crystal	space group	functional	result
tetragonal GaCo2FeN	P4/mmm	r²SCAN	unscreened plasma energy of free electrons 2.72 eV; lowest plasmon 16.26 eV; sunlight absorbed by an opaque piece 49 %; daylight through a 10 nm film 26 %; width of hyperbolic range 0.00 eV; mean interband ε2 from 800 to 2500 nm 29
tetragonal Rh4La2Li2B	I4/mmm	r²SCAN	unscreened plasma energy of free electrons 3.97 eV; least unscreened plasma energy over polarisations 3.44 eV; lowest plasmon 11.18 eV; sunlight absorbed by an opaque piece 48 %; daylight through a 10 nm film 23 %; width of hyperbolic range 0.00 eV
tetragonal GaPd2LaGe	P4/nmm	r²SCAN	unscreened plasma energy of free electrons 4.72 eV; least unscreened plasma energy over polarisations 4.04 eV; lowest plasmon 12.81 eV; plasmonic quality −ε1/ε2 at 633 nm 0.35; sunlight absorbed by an opaque piece 38 %; daylight through a 10 nm film 38 %
BaCu5AgP2	P4/mmm	r²SCAN	unscreened plasma energy of free electrons 4.29 eV; least unscreened plasma energy over polarisations 3.71 eV; lowest plasmon 12.25 eV; sunlight absorbed by an opaque piece 52 %; daylight through a 10 nm film 35 %; width of hyperbolic range 0.00 eV